First-principles data

r2SCAN predicts that an ordered alloy with Ca substituting for 1 of 8 Al atoms in AlN (P6_3mc, no. 186) (wurtzite structure, neutral Al7CaN8 cell of symmetry Cm) has a misfit volume per Ca solute atom with respect to the pure host of 12.2 Å^3.